Simulation summary

According to DFT-r2SCAN, YCu4Al2 in I4/mmm has an atomic volume of 15 Å³/atom. At the r2SCAN+rVV10 level, CoPTe in P21/c shows an atomic volume of 17 Å³/atom. At the SevenNet-0 (machine-learned potential) level, YScAsTe in R3m shows an atomic volume of 25 Å³/atom. At the MACE-MPA-0 (machine-learned potential) level, Fe10B4GaGe in I422 shows an atomic volume of 10 Å³/atom. According to PET-OMAD-S (machine-learned potential), TaPd2Cu in I4/mmm has an atomic volume of 14 Å³/atom. According to PET-OMat-S (machine-learned potential), ordered In0.5Ga0.25Al0.25Te in C2 has an atomic volume of 35 Å³/atom. At the r2SCAN+D3(BJ) level, SrCuZn3 in Cmcm shows an atomic volume of 19 Å³/atom. At the r2SCAN+rVV10 level, Sc3As2S in Immm shows an atomic volume of 19 Å³/atom. According to DFT-r2SCAN, Ag3SiTe4 in Pmn21 has an atomic volume of 30 Å³/atom. According to SOGGA, RuPb2 in P42/mnm has an atomic volume of 25 Å³/atom. According to DFT-HSE06, Sc6O5 in C2/m has an atomic volume of 12 Å³/atom. At the DFT-r2SCAN level, Pt2Al3 in C2/m shows an atomic volume of 16 Å³/atom. At the DFT-r2SCAN level, BeZnS2 in Pna21 shows an atomic volume of 17 Å³/atom. At the DFT-r2SCAN level, Sr2Pd6Sn in C2/m shows an atomic volume of 20 Å³/atom. According to DFT-PBEsol, YScTe4 in C2/c has an atomic volume of 28 Å³/atom. At the DFT-PBEsol level, Cs4TeSeO8 in Cmmm shows an atomic volume of 18 Å³/atom.